Computed values

crystal & space group & system & theory & remark & result \\
\hline
reaction Ir(MeCp)(cod)* → Ir(cod)* + (MeCp)* on Ir(111) precovered with 5.0 O per nm² & - & 1.61 nm² cell, cod: 1,5-cyclooctadiene & r²SCAN+rVV10//rev-vdW-DF2 & the same calculation in rev-vdW-DF2 missed its lab check on clean surfaces' barriers; the barrier may be too high, as the path starts above the reactants' lowest state; any barrier to entering the layer is left out; the saddle is mainly another motion than the bond's breaking & energy of the transition state relative to the gas-phase reactant -0.86 eV \\
homogeneous gas-phase protolytic reaction between NbH$_3$F$_2$ and H$_2$ producing NbH$_4$F and HF & - & - & PW6B95-D3(BJ)//ωB97X-D3(BJ) & the same calculation in ωB97M-V missed its lab check on transition metals' reaction enthalpies & reaction enthalpy at 298 K 220.2 kJ/mol \\
C at the Σ3 (112)[1-10] symmetric tilt grain boundary in bcc W & - & one solute atom per 0.74 nm² & GGA-PBEsol & only its sign in r2SCAN was checked against measurements & Rice-Wang change in the work of separation per solute atom (negative if embrittling) (solute left where the cleavage finds it) -0.15 eV \\
(0001) face of wurtzite-structure ZnO after hydroxylation, carrying 5.6 OH bridges per nm² & - & Cl atom (in Cl2HSi; bonded to Si; Cl-Si 2.11 Å) of reacted SiHCl3 (split into Cl2HSi (on O) and Cl (on Zn)), areal coverage of 0.92 per square nanometer & HSE06 ΔSCF on r²SCAN+rVV10 geometries & not checked against measurements; the slab has an unscreened polarization field; other products may be lower & core-level Cl 2p3/2 binding-energy shift (relative to Cl bonded to Si in gaseous SiHCl3) -3.25 eV \\
zinc-blende SiGe & - & oxygen-gallium pair ($\mathrm{O_{i}}$–$\mathrm{Ga_{Si}}$), an ordered alloy, charge -1, Cs symmetry, local vibrational mode: the 3rd highest of 3, in a phonon gap & HSE06 at r²SCAN's lattice & its lab check passed, but had no case like this & harmonic wavenumber (64-site cell, one k-point) 255 cm-1 \\
T-phase (P4mm) PbTiO$_3$ (001) layer between two grounded Pt (001) contacts & - & 17 cation planes, PbO-terminated, fcc Pt strained to the film, abrupt single-domain model, Ba in place of all the outermost cations at the top interface, polarized toward the top interface & r²SCAN+rVV10 & not checked against measurements; carriers spilled into the film in r2SCAN+rVV10, so barriers and fields reflect a pinned band edge, not the interface & shift of the top interface's electron barrier from the stoichiometric interface's -0.98 eV \\
bare a-Al$_2$O$_3$ surface & - & F atom (bonded to Al of the surface) of reacted CF2 (split into CF (on Al and O) and F (on Al)), areal coverage of 0.90 per square nanometer & r²SCAN ΔSCF on r²SCAN+rVV10 geometries & its lab check passed, but had no case like this; one small patch, and a learned potential made the glass; other products may be lower & core-level F 1s binding energy (from the vacuum level of the adsorbate-free surface, calibrated to one measured line) 690.25 eV \\
borophosphosilicate glass (Si$_{28}$B$_6$P$_4$O$_{75}$, B:P:Si = 3:2:14) & - & reaction B-O + CH3OH → B-OCH3 + H-O of one molecule with one B-O bond, at a representative 1.36 Å B–O bond, attacked B coordinated by 3 O, leaving O by 1 B and 1 Si, B–O–Si angle 139° & rev-vdW-DF2 on r²SCAN+rVV10 geometries & barely checked against measurements; the glass is a bond-switching model; other bonds change too; probably about 0.2 eV too low, to judge by coupled cluster on molecules; includes the molecule's move from another atom, where it may react more easily & activation barrier (from the molecule's lowest state beside the bond) 1.65 eV \\
cubic Y$_2$O$_3$ & Ia$\bar{3}$ & aluminum-for-yttrium substitution, on Y bonded to 6 O at 2.28 Å on average, magnetization 1 μB per cell at charge +1 and 0 μB per cell at charge 0 & HISS & such values missed their lab check & relaxation energy (charge +1, from the geometry of charge 0) 1.34 eV; Huang Rhys factor (charge +1, from the geometry of charge 0) 34; effective phonon energy (charge +1, along the +1/0 configuration coordinate) 35 meV; relaxation energy (charge 0, from the geometry of charge +1) 1.42 eV; Huang Rhys factor (charge 0, from the geometry of charge +1) 34; effective phonon energy (charge 0, along the +1/0 configuration coordinate) 37 meV \\
second intermediate in the aqueous cleavage of the Si-O bond of Si(OH)F2-OH by F⁻ with NH4⁺ & - & 3 further explicit waters, etchant at 1 mol/L, its parts already together, associative path; at this point: adduct & B3LYP-D4/C-PCM & - & Si-O distance (bond to the leaving group) 1.876 Å \\
GaN & P6$_3$mc & ordered alloy formed by replacing 1 out of every 8 Ga atoms with Mg, B4 parent lattice, cell formula Ga$_7$MgN$_8$, cell symmetry P3m1, total charge 0, tensile axis [0001], uniaxial stress conditions & r²SCAN & run without spin, though a magnetic state lies lower at the highest stress & true tensile stress (at 13.6% tensile strain) 32.3 GPa; true tensile stress (at 15% tensile strain) 31.7 GPa \\
c-Si & - & gallium-gold pair ($\mathrm{Ga_{Si}}$–$\mathrm{Au_{Si}}$), charge -1, spin 1/2, about Cs symmetry, nucleus: Au with 3 Si at 2.36 to 2.39 Å and 1 Ga at 2.65 Å, part of the defect, 2.39 Å from the atom with the most spin & HSE & transition-metal guests' couplings missed their lab check; the orbital term is left out, and may be large & principal ¹⁹⁷Au hyperfine value (smallest in size) -1.38 MHz; principal ¹⁹⁷Au hyperfine value (middle in size) -54.0 MHz; principal ¹⁹⁷Au hyperfine value (largest in size) -66.7 MHz; core-polarization part of the isotropic ¹⁹⁷Au hyperfine coupling -5.74 MHz \\